{"formula": "tetragonal Sc4CS3", "sg": "I4/mmm", "xc": "DFT-HSE06", "bulk modulus [GPa]": 113}
{"formula": "Nb3MnSe6", "sg": "P6322", "case": "Ti substituting for Nb (site 2 of 2), 1 in 12", "xc": "DFT-PBEsol", "energy of substitution [eV]": -0.35}
{"formula": "Ca2Rh", "sg": "I4/mcm", "case": "(101) surface, 9.2 Å film", "xc": "DFT-r2SCAN", "E_vac − E_F [eV]": 2.87}
{"formula": "tetragonal ordered LaPt2Ga1.5Al0.5", "sg": "P-4m2", "case": "v_Pt^× center (site 2 of 3), 30-site supercell, all Δμ = 0 relative to the elemental phases", "xc": "r²SCAN+rVV10", "energy of formation [eV]": 1.77}
{"formula": "triclinic Os3Ag3K3I2Cl16", "sg": "P1", "case": "two solute atoms far from each other", "xc": "DFT-HSE06", "remark": "doubtful: it includes the strain energy of another functional's geometry", "pairwise interaction energy ΔE_int (positive = repulsive) [eV]": -0.008}
{"formula": "orthorhombic B2NP", "sg": "Pmc21", "case": "S_P center, 1/16 substitution", "xc": "r²SCAN+SOC", "remark": "doubtful: the cell isn't fully relaxed", "energy of substitution [eV]": 1.65}
{"formula": "tetragonal ordered Ga0.2Al0.8P0.4As0.6(1 0 0) surface", "sg": "I-4m2", "case": "film 4.0 angstroms in thickness", "xc": "HISS", "calculated electronic band gap [eV]": 3.04}
{"formula": "rhombohedral CrLiSe2(11-20) surface", "sg": "R-3m", "case": "film 7.3 angstroms in thickness", "xc": "HISS", "calculated electronic band gap [eV]": 1.19}
{"formula": "monoclinic ordered Mg0.25Hg0.25Zn0.25Cd0.25S", "sg": "Pm", "xc": "MACE-MPA-0 (machine-learned potential)", "bulk modulus [GPa]": 55}
{"formula": "monoclinic TaSrBa2O6(0 1 0) surface", "sg": "C2/m", "case": "film 6.0 angstroms in thickness", "xc": "DFT-HSE06", "remark": "doubtful: it includes the strain energy of another functional's geometry", "surface energy per unit area [J/m^2]": 0.80}
{"formula": "tetragonal Ag2Pd9Nb", "sg": "P4/mmm", "case": "Cd_Ag center, 1/4 substitution", "xc": "r²SCAN+D3(BJ)-ATM", "density of states N(E) averaged over approximately E_F ± 0.4 eV [states/eV per atom]": 0.751}
{"formula": "TiHf2TaSe8", "sg": "C2/m", "case": "Sb substituting for Se (next to 1 Hf and 2 Ta), 1 in 24", "xc": "rVV10", "energy of substitution [eV]": 1.70}
{"formula": "MgCdSSe", "sg": "Pmc21", "xc": "DFT-HSE06", "a [angstrom]": 4.204, "unit-cell parameter b [angstrom]": 7.236, "cell parameter along the c axis [angstrom]": 6.783, "calculated density [g/cm3]": 3.988, "average nearest-neighbor distance [angstrom]": 2.508, "shortest interatomic distance [angstrom]": 2.450}
{"formula": "trigonal Sc2BaS3", "sg": "P-3m1", "case": "In_Sc center, 1/8 substitution", "xc": "DFT-r2SCAN", "density of states N(E) averaged over approximately E_F ± 0.4 eV [states/eV per atom]": 0.428}
{"formula": "Sn3Pd4Mg2", "case": "slab model of the (001) surface, t_film ≈ 9 Å, surface ∥ parent {0001}_hex, Pb replacing the outermost Sn", "xc": "optB88-vdW", "density of states N(E) averaged over approximately E_F ± 0.2 eV [states/eV per atom]": 0.398}
{"formula": "orthorhombic Ni6Pt5V", "sg": "Immm", "xc": "DFT-PBEsol", "remark": "without LO-TO splitting", "highest optical phonon frequency at Γ [1/cm]": 257}